wurtzite zinc oxide, copper-fluorine pair (Cu_{Zn}–F_{O}), charge +1, spin 1/2, about Cs symmetry, nucleus: Zn with 4 O at 1.96 to 2.01 Å, 3.15 Å from the atom with the most spin, mean of 2 alike / PBEsol on HSE06 geometries / C_Q(⁶⁷Zn) 8.68 MHz / ∫(ρ↑ − ρ↓) dV over the atom's Voronoi cell 0.010 electrons
InGaZnO4 (P2/m), Cr on Ga's site, Ga and Zn ordered in rows, charge +2, spin 1/2, about Cs symmetry, nucleus: Zn with 4 O at 1.95 to 2.02 Å, 3.31 Å from the atom with the most spin, mean of 2 alike / HSE06 / C_Q(⁶⁷Zn) -7.88 MHz / quadrupolar asymmetry parameter η_Q 0.66 / ∫(ρ↑ − ρ↓) dV over the atom's Voronoi cell 0.002 electrons / s-projected spin magnetization within the atom's PAW sphere 0.001 electrons / p-orbital spin population in the atom's PAW sphere 0.001 electrons
diamond cubic silicon, zinc-copper pair (Zn_{Si}–Cu_{i}), charge 0, spin 1/2, about Cs symmetry, nucleus: Zn with 4 Si at 2.27 to 2.55 Å and 1 Cu at 2.32 Å, part of the defect, 2.55 Å from the atom with the most spin / HSE06 (remark: the sign means little, as η is near 1) / C_Q(⁶⁷Zn) -36.7 MHz / quadrupolar asymmetry parameter η_Q 0.91
beta-Ga2O3 (C2/m), Zn on Ga's site, charge 0, spin 1/2, on the Ga site with 4 O at a mean 1.84 Å, about Cs symmetry, nucleus: Zn with 4 O at 1.89 to 2.02 Å, part of the defect, 2.02 Å from the atom with the most spin / HSE06 / C_Q(⁶⁷Zn) 27.4 MHz / quadrupolar asymmetry parameter η_Q 0.26 / ∫(ρ↑ − ρ↓) dV over the atom's Voronoi cell 0.015 electrons / s-projected spin magnetization within the atom's PAW sphere -0.005 electrons / p-orbital spin population in the atom's PAW sphere -0.005 electrons / d-orbital spin population in the atom's PAW sphere 0.024 electrons